Simulation summary

Compound	Space group	Case	Functional	Remark	Energy of H2O's fragments side by side in RPBE [eV]
LaGa6	C2/m	(201) surface	RPBE	on (201), O next to La, H to Ga	-0.64
(0001) Li$_{2}$CuP surface	P6$_{3}$/mmc, hexagonal	-	RPBE	on (0001), O next to Li, H to P	-0.38